First-principles data

## BiLi6Sb (R-3m, No. 166), Te-for-Bi substitution (TeBi), in-plane biaxial strain of -0.5%, (0001) orientation (pseudocubic {111}), 1-in-4 substitution
HSE06 results
computed electronic gap between occupied and empty levels: 0.000 eV